DFT results

compound & space group & system & theory & remark & result \\
\hline
K$_2$NaCl$_3$ & I4/mmm, No. 139 & - & HSE06@PBE & - & calculated band gap 6.11 eV \\
CdSnO$_3$ (cadmium metastannate) & R32, No. 155 & - & PBEsol & - & cell parameter a 5.581 Å; length of lattice vector c 14.41 Å \\
TaNbWC$_3$ (110) & I4mm, No. 107 & 4.4-Å-thick slab & LDA & - & γ$_{surf}$ 1.84 J m⁻² \\
GdSc$_2$InO$_6$ & P$\bar{3}$m1, No. 164 & - & PBE & - & crystallographic density D$_x$ 6.119 g/cm³; average nearest-neighbour interatomic distance 2.187 Å; cell parameter a 3.502 Å; length of lattice vector c 23.40 Å; avg. distance from Gd to its 7 NNs 2.376 Å; avg. distance from In to its 7 NNs 2.327 Å \\
AgCuCl2 & P3m1 & (11-20) surface, 5.9 Å film & HSEsol & - & IP 6.87 eV \\
AgCuAl$_2$ (100) & Imm2, No. 44 & 5.8-Å-thick slab & PBE & - & work function 4.09 eV \\
Ag$_2$HfWS$_6$ & R3, No. 146 & neutral Li$_\text{i}$ defect, 30-atom supercell & PBE & - & largest displacement of a host atom 0.296 Å \\
Al$_2$In$_2$PAs$_2$Sb & Cmmm, No. 65 & - & PBE & doubtful: it includes the strain energy of another functional's geometry & enthalpy of mixing ΔH$_{mix}$ from the Cmmm end members In$_4$PAs$_2$Sb and Al$_4$PAs$_2$Sb 68.86 meV per atom \\
ordered Zr$_{0.5}$Ti$_{0.5}$Cl$_4$ & P2, No. 3 & - & LDA & - & effective mass of electrons 4.31 mₑ \\
TiS (titanium(II) sulfide) & P$\bar{6}$m2, No. 187 & (11$\bar{2}$0)-oriented surface, 6.4-Å-thick slab & LDA & - & average nearest-neighbour interatomic distance 2.376 Å; film thickness (nucleus to nucleus) 5.120 Å; shortest interatomic distance 2.350 Å \\
La$_3$ScO$_6$ & R3, No. 146 & - & PBE & - & mean atomic volume 16.0 Å³ per atom \\
InAl2GaAs3Sb & Cm & - & MACE-MPA-0 (machine-learned potential) & - & mean atomic volume 26.4 Å³ per atom \\
Nb3WSi8 & Immm & (010) surface, 12.2 Å film & r2SCAN+SOC & doubtful: it includes the strain energy of another functional's geometry & γ$_{surf}$ 1.96 J m⁻² \\
KSbSe$_2$ (001) & P2/c, No. 13 & 18.8-Å-thick slab & HSE06@PBE & - & calculated smallest valence-to-conduction band gap at the same k-point 1.859 eV \\
Li$_2$BiNbO$_6$ (11$\bar{2}$0) & R$\bar{3}$, No. 148 & 7.9-Å-thick slab & r2SCAN & - & γ$_{surf}$ 1.17 J m⁻² \\
InAlPAs & R3m & (11-20) surface, 6.2 Å film & PBE & - & γ$_{surf}$ 0.61 J m⁻² \\
B19 WIr & - & - & PBE & - & electronic DOS in a window of about ±0.2 eV centered on the Fermi energy 0.627 states/eV per atom; ⟨v$_F$⟩ 5.373 10⁵ m/s \\
antifluorite Li2Se & Fm-3m & As substituting for Se, 1 in 16 & PW91 & doubtful: it includes the strain energy of another functional's geometry & ΔE$_{sub}$ 3.06 eV \\
Mg$_2$CdZnO$_4$ & P4/mmm, No. 123 & - & PBEsol & - & cell parameter a 4.400 Å; length of lattice vector c 4.401 Å \\
NiSi2 & Fm-3m & (111) surface, 15.6 Å film & LDA & - & electronic DOS in a window of about ±0.2 eV centered on the Fermi energy 0.320 states/eV per atom \\
ordered SnS$_{0.5}$Se$_{0.5}$ & Amm2, No. 38 & 2D sheet, 2-layer & HSE06@PBE & doubtful & electron affinity 3.21 eV \\
Pt$_3$SeS$_5$ & P3m1, No. 156 & - & LDA & doubtful: it includes the strain energy of another functional's geometry & E$_{form}$ -0.50 eV/atom \\
Mg$_2$CdZn$_3$O$_6$ & Cm, No. 8 & La$_\text{Mg}$ defect (site 2 of 2), 1 out of 6 & r2SCAN & - & cell parameter a 12.26 Å; unit cell dimension b 3.352 Å; length of lattice vector c 7.859 Å; mean dopant-site bond length (CN = 4) 2.269 Å; lattice volume change on a per-atom basis 4.442 % \\
β-silicon nitride & - & Al$_\text{Si}$ defect, 1 out of 12 & PBEsol & doubtful: the moment doesn't fit the electron count, so bands are partly filled on this k-mesh & M$_{tot}$ per cell 0.775 Bohr magnetons; largest on-site spin moment 0.141 Bohr magnetons \\